{"compound": "Mg-Sc-Ni compound MgSc5Ni4", "space_group": "#123", "system": "(101) facet, 12.4 Å film", "method": "DFT-LDA", "theoretical band gap E_g [eV]": 0.0}
{"compound": "C1 N1 Se2 Y4", "space_group": "#10", "system": "sulfur-on-nitrogen substitution, 1 in 4", "method": "HSEsol", "density of states within about 0.4 eV of the Fermi energy [states/eV per atom]": 0.232}
{"compound": "TaRuP", "space_group": "Pnma", "system": "neutral Ta vacancy, 24-atom cell", "method": "HSE06 hybrid DFT", "density of states within about 0.4 eV of the Fermi energy [states/eV per atom]": 0.344}
{"compound": "Ta-Ti-W-Co compound Ta3Ti3WCo5", "space_group": "#44", "method": "MACE-MPA-0 (machine-learned potential)", "arithmetic mean of the Voigt and Reuss shear moduli [GPa]": 39.19, "Hill-averaged Young's modulus [GPa]": 110.2, "max. Γ phonon freq. (computed cell) [cm⁻¹]": 250.4, "ΔE_mix vs. Immm Ti6WCo5 and Immm Ta6WCo5 [meV per atom]": -3.429, "Poisson's ratio ν_H in the Hill approximation": 0.406, "polycrystalline longitudinal sound velocity [km s⁻¹]": 4.702}
{"compound": "Mg5STe4", "space_group": "I-4m2", "method": "r2SCAN meta-GGA", "orientationally averaged effective hole mass (harmonic average) [mₑ]": 0.535}
{"compound": "Cu3Au-type VPt3", "system": "hafnium-on-vanadium substitution, 1 in 8", "method": "r2SCAN meta-GGA", "density of states within about 0.4 eV of the Fermi energy [states/eV per atom]": 0.811, "electron spin polarization in an energy window around E_F [%]": 53.04, "net magnetic moment of the simulation cell (spin only) [μ_B]": 9.996, "largest single-site spin moment (m_max) [μ_B]": 1.814}
{"compound": "Sc-Mn-Zn-Cd compound Sc2Mn3ZnCd3", "space_group": "#8", "method": "r²SCAN+rVV10", "density of states within about 0.4 eV of the Fermi energy [states/eV per atom]": 0.632, "ΔE_mix vs. Fmmm Sc2Mn3Zn4 and Fmmm Sc2Mn3Cd4 [meV per atom]": 166.1}
{"compound": "KP2BiS6", "space_group": "P21", "system": "neutral P vacancy (site 2 of 2), 40-atom cell, from the pure elements", "method": "r2SCAN meta-GGA", "ΔE_f [eV]": 2.5}